formula; space group; system; method; remark; result
strontium iridium gallium silicide (Sr2Ir2GaSi); #99; copper on the silicon site, 1 out of 4; DFT-r2SCAN; -; N(E) within ~0.4 eV of EF 0.377 states/eV per atom
NbAu2 intermetallic; #191; gallium on the niobium site, 1 out of 9; PBEsol+D3(BJ)+SOC; -; N(E) within ~0.4 eV of EF 0.415 states/eV per atom
Al5N4P; I-4m2; neutral Al vacancy (site 3 of 3), 50-atom cell; DFT-HSE06; -; N(E) within ~0.4 eV of EF 0.079 states/eV per atom
Ni3O4; I41/amd; -; DFT-r2SCAN; -; "N(E) within ~0.4 eV of EF 0.545 states/eV per atom; spin polarisation of the electronic states near the Fermi level 43.41 %; largest single-site spin moment (m_max) 1.532 Bohr magnetons"
TaW2Mo intermetallic; #99; -; DFT-HSE06; -; N(E) within ~0.4 eV of EF 0.356 states/eV per atom
BaCuAs; P63/mmc; neutral Cu interstitial, 24-atom cell; DFT-r2SCAN; -; N(E) within ~0.4 eV of EF 0.255 states/eV per atom
Ti4SiN2; #63; carbon on the nitrogen site, 1 out of 12; HSE12s; -; N(E) within ~0.4 eV of EF 0.372 states/eV per atom
ZrTi3Mo4Ge4; Pm; -; DFT-r2SCAN; -; "N(E) within ~0.4 eV of EF 0.492 states/eV per atom; ZrMoGe–TiMoGe mixing energy (Pnma endmembers as reference) 9.748 meV atom⁻¹"
manganese palladium phosphide (MnPdP); #189; -; DFT-r2SCAN; -; "N(E) within ~0.4 eV of EF 0.585 states/eV per atom; spin polarisation of the electronic states near the Fermi level -10.78 %; largest single-site spin moment (m_max) 3.135 Bohr magnetons"
hafnium tantalum silicide (HfTa3Si2); #42; neutral missing silicon atom, 36 atoms per supercell; r2SCAN+SOC; -; N(E) within ~0.4 eV of EF 0.574 states/eV per atom
LaAu5 intermetallic; #191; scandium on the lanthanum site, 1 out of 6; DFT-r2SCAN; -; N(E) within ~0.4 eV of EF 0.497 states/eV per atom
MgTiPtPd intermetallic; #216; neutral missing platinum atom, 32 atoms per supercell; DFT-PBEsol; -; N(E) within ~0.4 eV of EF 0.756 states/eV per atom
Y5Si3; P63/mcm; Lu substituting for Y (15-fold site), 1 in 20; DFT-HSE06; -; N(E) within ~0.4 eV of EF 0.430 states/eV per atom
Nb3S4; P63/m; Al substituting for Nb, 1 in 12; DFT-PBEsol; -; N(E) within ~0.4 eV of EF 0.359 states/eV per atom
Nb3ZnMgIn; I4/mmm; -; DFT-r2SCAN; -; "N(E) within ~0.4 eV of EF 0.445 states/eV per atom; Nb3ZnIn2–Nb3ZnMg2 mixing energy (P4/mmm endmembers as reference) -79.65 meV atom⁻¹"
La2Au3Zn4Ga intermetallic; #115; neutral missing gold atom (4-fold site), 30 atoms per supercell; r2SCAN-L; -; N(E) within ~0.4 eV of EF 0.610 states/eV per atom
RhIn5 intermetallic; #51; thallium on the indium site (site 2 of 4), 1 out of 20; DFT-HSE06; -; N(E) within ~0.4 eV of EF 0.298 states/eV per atom
V3Ru intermetallic; #225; neutral missing vanadium atom (next to 8 V), 32 atoms per supercell; r2SCAN+SOC; -; N(E) within ~0.4 eV of EF 0.730 states/eV per atom
magnesium lanthanum nickel silicide (MgLaNi2Si2); #12; -; DFT-PBEsol; -; N(E) within ~0.4 eV of EF 0.605 states/eV per atom
AlB2-type MnB2; -; beryllium on the manganese site, 1 out of 8; HSEsol; doubtful; "N(E) within ~0.4 eV of EF 0.085 states/eV per atom; spin polarisation of the electronic states near the Fermi level -8.42 %; total magnetic moment per cell 4.744 Bohr magnetons; largest single-site spin moment (m_max) 3.630 Bohr magnetons"
modified-fluorite RuO2; -; lutetium on the ruthenium site, 1 out of 8; DFT-PBEsol; -; N(E) within ~0.4 eV of EF 0.589 states/eV per atom
zirconium titanium molybdenum carbide (Zr3TiMoC5); #8; -; DFT-r2SCAN; -; N(E) within ~0.4 eV of EF 0.223 states/eV per atom
Sr2Ag4In3Al intermetallic; #115; neutral missing indium atom (4-fold site), 30 atoms per supercell; optB88-vdW; -; N(E) within ~0.4 eV of EF 0.515 states/eV per atom
BaMgGa intermetallic; #129; indium on the magnesium site, 1 out of 8; GAM; -; N(E) within ~0.4 eV of EF 0.711 states/eV per atom